HSE06 on r2SCAN geometries run on I-substituted β-Ga2O3 (C2/m, I on O sites, I/(I+O) = 5.56 at.%, 3.2×10²¹ cm⁻³), supercell with periodic neutral dopants, site neighbouring 3 Ga with 1 at tetrahedral sites, lattice constants from r2SCAN for the undoped host, no spin-orbit (remark: not checked against measurements; the valence band edge is ill-defined) finished: calculated mean energy of the third-lowest impurity band in the gap (above the valence band edge) = 1.31 eV, calculated bottom of the third-lowest impurity band in the gap (above the valence band edge) = 1.13 eV, calculated top of the third-lowest impurity band in the gap (above the valence band edge) = 1.49 eV, filling of the third-lowest impurity band in the gap = 100 %, share on I of the third-lowest impurity band in the gap = 48 %, share on I's neighbors of the third-lowest impurity band in the gap = 3 %